First-principles data

Crystal, System, Method, Remark, Energy of the final state relative to the neutral site alone and HCl in the gas [eV]
regular bond between two silicon atoms near the Si(001)/SiO₂ interface, "0.2 Å into the amorphous SiO2 from interface 2, total charge 0, reaction: Si-Si + HCl → Si-Cl + H-Si", DFT-r2SCAN, one path at one site in one model; an end point may not be fully relaxed; the path dips below its end; not checked against measurements, 1.96